Simulation summary

| formula | symmetry | system | lab value | functional | remark | CBM depth below vacuum [eV] |
|---|---|---|---|---|---|---|
| rhombohedral GaAlAsSb | R3m | (11-20) face, 6.3 Å thick | - | GGA-PBEsol | - | 4.81 |
| In3Se2S | - | 2D slab | - | r2SCAN meta-GGA | doubtful | 4.27 |
| hexagonal lanthana | P-3m1 | (0001) face, 6.0 Å thick | La2O3 (P-3m1): electron affinity 1.9 eV | PBE+D3 | - | 1.46 |
| PbI2 | P63mc | sheet, 1 layer | - | PBEsol+D3(BJ) | - | 3.87 |
| zinc-blende SiGe | F-43m | (110) surface, 11.9 Å film, hydrogen-capped | - | PW91 | - | 3.53 |
| InGaS3 | R3c | (11-20) surface, 9.5 Å film | - | r2SCAN+D3(BJ) | - | 5.28 |
| orthorhombic W2S3Te | Pmn21 | 2D slab, thickness 1 layer | - | HSE06@PBE | doubtful | 2.90 |
| orthorhombic SnSi5 | Imm2 | (010) face, 5.9 Å film with H-terminated surfaces | - | GGA-PBE | - | 3.22 |